Calculated properties

With BEEF-vdW, we obtain for FeMnPt3Ni4 (space group Imm2) (remark: doubtful: it includes the strain energy of another functional's geometry) a FePt4Ni4–FeMn4Ni4 mixing energy (I4/mmm endmembers as reference) of -65.88 meV per atom.
With DFT-PBEsol, we obtain for FeMn3PtNi4 (space group Imm2) (remark: not the ground state) a FePt4Ni4–FeMn4Ni4 mixing energy (I4/mmm endmembers as reference) of 31.25 meV per atom, a ν_H of 0.275, a longitudinal wave velocity of the polycrystalline aggregate of 5.116 km/s, a polycrystalline transverse sound velocity of 2.852 km/s and an elastic Debye temperature θ_D of 417.1 K.